Computed values

Task: estimate the r2SCAN+rVV10//rev-vdW-DF2 result for the deposition reaction MoBr4 + 3 SiH3CH3 → MoSi2 + SiBr4 + 3 H2 + 3 CH4 (solid MoSi2, all other species gaseous) (remark: this method missed its lab check, putting depositions too far uphill).
Answer: electronic reaction energy -4.53 eV, reaction free energy with each gas at 1 bar (200 °C) -5.56 eV, reaction free energy with each gas at 1 bar (300 °C) -5.78 eV and reaction free energy with each gas at 1 bar (400 °C) -6.00 eV

Task: estimate the rev-vdW-DF2 result for the reaction Co(acac)2(g) + CH3CH(CH3)OH(g) → Co(s) + CH3C(CH3)O(g) + 4 C2H4(g) + 2 CO2(g) (acac: acetylacetonate) (remark: this method missed its lab check, putting depositions too far uphill).
Answer: electronic reaction energy 2.74 eV, reaction free energy with each gas at 1 bar (200 °C) -1.46 eV, reaction free energy with each gas at 1 bar (300 °C) -2.25 eV and reaction free energy with each gas at 1 bar (400 °C) -3.03 eV

Q: What does optB88-vdW//rev-vdW-DF2 give for the reaction Co(acac)2(g) + 2 SiH3CH3(g) → CoSi2(s) + 2 CH3CCH(g) + C2H4(g) + 2 HCHO(g) + 2 CO(g) + 5 H2(g) (acac: acetylacetonate) (remark: this method missed its lab check, putting depositions too far uphill)?
A: The electronic reaction energy is 8.73 eV, the reaction free energy with each gas at 1 bar (200 °C) is 1.62 eV, the reaction free energy with each gas at 1 bar (300 °C) is 0.35 eV and the reaction free energy with each gas at 1 bar (400 °C) is -0.92 eV.

Task: estimate the r2SCAN+rVV10//rev-vdW-DF2 result for the reaction Sc(Me-amd)Cp2(g) + SiH3Cl(g) → ScSi(s) + 5/2 CpH(g) + 3/2 HCN(g) + 9/4 H2(g) + 1/4 N2(g) + HCl(g) (Me-amd: N,N'-dimethylacetamidinate) (remark: this method missed its lab check, putting depositions too far uphill).
Answer: electronic reaction energy 7.32 eV, reaction free energy with each gas at 1 bar (200 °C) 3.14 eV, reaction free energy with each gas at 1 bar (300 °C) 2.40 eV and reaction free energy with each gas at 1 bar (400 °C) 1.66 eV

Q: What does rev-vdW-DF2 give for tungsten growth via WCl5(gas) + 5/6 (CH3)3CNH2(gas) → W(solid) + 5/6 CH3CCH(gas) + 5/6 HCN(gas) + 5 HCl(gas) (remark: this method missed its lab check, putting depositions too far uphill)?
A: The electronic reaction energy is 5.24 eV, the reaction free energy with each gas at 1 bar (200 °C) is 1.33 eV, the reaction free energy with each gas at 1 bar (300 °C) is 0.66 eV and the reaction free energy with each gas at 1 bar (400 °C) is -0.03 eV.

Task: estimate the rev-vdW-DF2 result for the reaction Pt(CH3)2(CO)2(g) + 3/2 N2H4(g) → Pt(s) + 2 CO(g) + 2 H2(g) + 3/2 N2(g) + 2 CH4(g) (remark: this method missed its lab check, putting depositions too far uphill).
Answer: electronic reaction energy -1.10 eV, reaction free energy with each gas at 1 bar (200 °C) -4.75 eV, reaction free energy with each gas at 1 bar (300 °C) -5.36 eV and reaction free energy with each gas at 1 bar (400 °C) -5.97 eV